* AgTbBaTe3 (Cmcm), (011) facet: r²SCAN γ_surf 0.37 J/m^2
* ScBiO4 (C2/c), (010) facet: r²SCAN γ_surf 1.10 J/m^2
* A15 AlMo3 (Pm-3n), (211) facet: r²SCAN γ_surf 3.08 J/m^2
* FeV2Ge (P4_2/mmc), (221) facet: r²SCAN γ_surf 2.22 J/m^2